Computed values

compound & system & theory & remark & result \\
\hline
gas-phase dissociation IrCp(SMe2)⁻ → Ir(SMe2)⁻ + Cp & - & ωB97M-V//ωB97X-D3(BJ) & not checked against measurements; a ground state's spin is unsure & ΔE of dissociation at 0 K 3.75 eV \\
low-density amorphous InGaZnO$_{4}$ (5.53 g/cm³) & 24 In atoms, pristine, quenched model 8 & HSE06 on r²SCAN geometries & such values missed their lab check, which had only other elements; a learned potential made the glass & site-averaged absolute value of C_Q for ¹¹⁵In (all In sites) 221 MHz; site-averaged magnitude of the ¹¹⁵In NMR quadrupolar coupling C_Q (13 sites with 5 O in the first coordination shell) 243 MHz; site-averaged magnitude of the ¹¹⁵In NMR quadrupolar coupling C_Q (10 sites with 6 O in the first coordination shell) 198 MHz \\